DFT results

| crystal | symmetry | method | result |
|---|---|---|---|
| Mo$_{3}$Co$_{2}$Ni | P$\bar{6}$m2 | DFT (PBEsol) | bulk modulus 255 GPa |
| In$_{2}$Ga$_{3}$BP$_{6}$ | Pmm2 | DFT (PBEsol) | lowest optical phonon at the zone centre (negative if imaginary) 48.44 cm⁻¹ |